Simulation summary

HSE06 hybrid DFT gives a complex of beryllium substituting for gallium and a vacant oxygen site in monoclinic Ga<sub>2</sub>O<sub>3</sub> (charge state 0, S = 1/2, at the Ga site coordinated by 4 O (average distance 1.84 Å) and the O site coordinated by 3 Ga (average distance 1.91 Å), approximately Cs symmetry) (remark: this charge is never the stable one) a spin population summed over all Be atoms of 0.04 electrons, a spin population summed over all Ga atoms of 0.56 electrons and a spin population summed over all O atoms of 0.40 electrons.